DFT results

lanthanum nickel borocarbide [#139] (at the lattice parameters of LaIr2B2C) was studied in r2SCAN, where its mean nearest-neighbor separation equals 1.960 angstrom and its ⟨d⟩ from the Ni site to its 4 NNs equals 2.228 angstrom.

Pt2NiRu5 [#139] (at the lattice parameters of Co2NiRu5) was studied in r2SCAN, where its mean nearest-neighbor separation equals 2.557 angstrom and its ⟨d⟩ from the Pt site to its 12 NNs equals 2.651 angstrom.

Within HSE06, lanthanum silver oxysulfide [#67] (at the lattice parameters of LaAuOS) is found to have a mean nearest-neighbor separation of 2.387 angstrom and a ⟨d⟩ from the Ag site to its 2 NNs of 2.394 angstrom.

Within r2SCAN, TiV2Sb [Ama2] (on the lattice of TiNb2Sb) is found to have a mean nearest-neighbor separation of 2.698 angstrom and a ⟨d⟩ from the V site to its 14 NNs of 3.051 angstrom.

Within r²SCAN+D3(BJ), 2H-niobium diselenide [#194] (applied [1-100]–[0001] shear of +4.5%) is found to have a mean nearest-neighbor separation of 2.594 angstrom, a shortest bond length from Se to its first coordination sphere of 2.593 angstrom and a maximum distance from Se to its first-shell neighbors of 2.602 angstrom.

Within r2SCAN, Ag5Cu3 [#123] ([110] axis strained by +1.5%, remaining dimensions unchanged) is found to have a mean nearest-neighbor separation of 2.678 angstrom, a shortest bond length from Ag to its first coordination sphere of 2.689 angstrom and a maximum distance from Ag to its first-shell neighbors of 3.141 angstrom.

Within r2SCAN, CuHg2GaSe4 [#82] (applied [110]–[001] shear of +2.25%) is found to have a mean nearest-neighbor separation of 2.477 angstrom, a shortest bond length from Ga to its first coordination sphere of 2.428 angstrom and a maximum distance from Ga to its first-shell neighbors of 2.441 angstrom.

Within r2SCAN, W5Mo [#123] (at the lattice parameters of Nb5Mo) is found to have a mean nearest-neighbor separation of 2.834 angstrom and an average distance from the W site to its first coordination shell of 2.937 angstrom.

TaV2W2Mo [#38] (at the lattice parameters of TaNb2W2Mo) was studied in r2SCAN, where its mean nearest-neighbor separation equals 2.744 angstrom and its average distance from the V site to its first coordination shell equals 2.893 angstrom.

Within r2SCAN, ordered SnSe0.2Te0.8 [#166] (at the lattice parameters of Pb5SeTe4) is found to have a mean nearest-neighbor separation of 3.217 angstrom and a ⟨d⟩ from the Sn site to its 6 NNs of 3.232 angstrom.

Within r2SCAN, GeO2 [Pna21] (remark: doubtful: two programs disagree under PBEsol) is found to have a mean nearest-neighbor separation of 1.746 angstrom, a lattice parameter b of 7.108 angstrom and a ⟨d⟩ from the Ge site to its 4 NNs of 1.749 angstrom.

Within r2SCAN, ZnYScSSe3 [#1] (at the lattice parameters of ZnScInSSe3) is found to have a mean nearest-neighbor separation of 2.440 angstrom and a ⟨d⟩ from the Y site to its 4 NNs of 2.675 angstrom.

YPd [Cmcm] (+2.4% uniaxial strain along [010], other dimensions held) was studied in r2SCAN, where its mean nearest-neighbor separation equals 2.954 angstrom, its shortest bond length from Pd to its first coordination sphere equals 2.924 angstrom and its maximum distance from Pd to its first-shell neighbors equals 3.016 angstrom.

Within r2SCAN, TaTiC [#59] (at the lattice parameters of ZrTiC) is found to have a mean nearest-neighbor separation of 2.165 angstrom and a ⟨d⟩ from the Ta site to its 2 NNs of 2.206 angstrom.

Sr2Ge [Fm-3m] (-1.5% uniaxial strain along [111], other dimensions held) was studied in r2SCAN, where its mean nearest-neighbor separation equals 3.269 angstrom, its shortest bond length from Ge to its first coordination sphere equals 3.269 angstrom and its maximum distance from Ge to its first-shell neighbors equals 3.304 angstrom.

In2Al3AsBi4 [R3m] (on the lattice of In2Al3AsSb4) was studied in r2SCAN, where its mean nearest-neighbor separation equals 2.667 angstrom and its ⟨d⟩ from the Bi site to its 4 NNs equals 2.732 angstrom.

HgPbSe2 [#115] (+3% biaxial (110) strain at constant perpendicular cell length) was studied in HSE06, where its mean nearest-neighbor separation equals 2.821 angstrom, its shortest bond length from Se to its first coordination sphere equals 2.758 angstrom and its maximum distance from Se to its first-shell neighbors equals 3.011 angstrom.

Within HSE06, magnesium cyanamide [#166] ([11-20] axis strained by -2.4%, remaining dimensions unchanged) is found to have a mean nearest-neighbor separation of 1.458 angstrom, a shortest bond length from N to its first coordination sphere of 1.220 angstrom and a maximum distance from N to its first-shell neighbors of 1.220 angstrom.

Within r2SCAN, VInAsF6 [P3] (on the lattice of VInSbF6) (remark: doubtful: two programs disagree under PBEsol) is found to have a mean nearest-neighbor separation of 1.959 angstrom and a ⟨d⟩ from the As site to its 3 NNs of 1.812 angstrom.

PbCdSn2Se4 [C2/m] (+3% biaxial strain in the (010) plane, other dimensions held) was studied in HSE06, where its mean nearest-neighbor separation equals 2.830 angstrom, its shortest bond length from Pb to its first coordination sphere equals 3.085 angstrom and its maximum distance from Pb to its first-shell neighbors equals 3.173 angstrom.

Ga2B2P3Sb [#160] (at the lattice parameters of Al2B2P3Sb) was studied in r2SCAN, where its mean nearest-neighbor separation equals 2.128 angstrom and its average distance from the Ga site to its first coordination shell equals 2.309 angstrom.

CdV2O6 [Amm2] (on the lattice of ZnV2O6) was studied in HSE06, where its mean nearest-neighbor separation equals 1.733 angstrom and its ⟨d⟩ from the Cd site to its 5 NNs equals 2.108 angstrom.

Y2AgGa [#123] (at the lattice parameters of Y2CuGa) was studied in r2SCAN, where its mean nearest-neighbor separation equals 3.043 angstrom and its ⟨d⟩ from the Ag site to its 8 NNs equals 3.070 angstrom.

Within r2SCAN, RuCoAl [Cmcm] (+1.6% biaxial strain in the (001) plane, other dimensions held) is found to have a mean nearest-neighbor separation of 2.486 angstrom, a shortest bond length from Co to its first coordination sphere of 2.487 angstrom and a maximum distance from Co to its first-shell neighbors of 3.013 angstrom.